First-principles data

Formula & Space group & System & Theory & Remark & Workfunction [eV] \\
\hline
PtNbS$_2$Se$_2$ & Pm & isolated sheet, 5-layer & optB88-vdW & doubtful & 5.15 \\